Simulation summary

TiAlCN in P3m1 was studied in r2SCAN, where its ρ equals 3.799 g/cm³, its mean nearest-neighbour distance equals 2.004 Å, its unit-cell parameter a equals 3.470 Å, its unit-cell parameter c equals 4.230 Å and its average of the 4 shortest interatomic distances from the Ti site equals 2.018 Å.